1. initially clean Si(111)-(2×2) adatom–rest-atom surface after adsorption of 10.4 I atoms per nm², removal of one surface atom as SiI3(g), 1.53 nm² supercell: r²SCAN+rVV10 (remark: not checked against measurements; a rebuilt layer, which a real surface needn't reach; an upper bound) removal energy of the most easily removed site found, with surface species providing any ligands 0.69 eV